1. LaB2C2 [P4/mbm], (111) surface: r2SCAN+rVV10 surface formation energy 1.83 J m⁻²
2. MoSi2-type Ti2Pd [I4/mmm], (001) surface: r2SCAN surface formation energy 1.96 J m⁻²
3. La2Tl [I4/mmm], (101) surface: PBE surface formation energy 0.75 J m⁻²
4. RuRa2H6 [P63mc, #186], (10-10) face: r2SCAN+rVV10 surface formation energy 0.76 J m⁻²